DFT results

| Formula | Functional | Remark | Log10 of the desorption rate constant in s⁻¹ (200 °C) | Log10 of the desorption rate constant in s⁻¹ (300 °C) | Log10 of the desorption rate constant in s⁻¹ (400 °C) |
|---|---|---|---|---|---|
| MoOF4 on Mo(321) | detailed balance with unit sticking on optB88-vdW//rev-vdW-DF2 | the same calculation in rev-vdW-DF2 missed its lab check on binding energies; some starts fell apart, so it may be short-lived | -29.3 | -21.1 | -15.5 |
| SiCl3CH3 on Ru(0001) | detailed balance with unit sticking on rev-vdW-DF2 | this method missed its lab check on binding energies | 9.8 | 10.8 | 11.5 |
| SiBr2Cl2* on Si-terminated C54-TiSi2(111) | detailed balance with unit sticking on r2SCAN+rVV10//rev-vdW-DF2 | the same calculation in rev-vdW-DF2 missed its lab check on binding energies | 12.8 | 13.4 | 13.8 |
| MoO2I2 adsorbed on Si-terminated tetragonal MoSi2(112) | detailed balance with unit sticking on RPBE//rev-vdW-DF2 | the same calculation in rev-vdW-DF2 missed its lab check on binding energies; the surface itself rearranges; some starts fell apart, so it may be short-lived | 4.0 | 6.5 | 8.2 |
| RhH(CO)4 on Rh(111) | detailed balance with unit sticking on r2SCAN+rVV10//rev-vdW-DF2 | the same calculation in rev-vdW-DF2 missed its lab check on binding energies; a bond is so stretched that an adsorbate may be little more than its pieces; some starts fell apart, so it may be short-lived; the slab's lower magnetic state isn't used | -28.3 | -20.1 | -14.5 |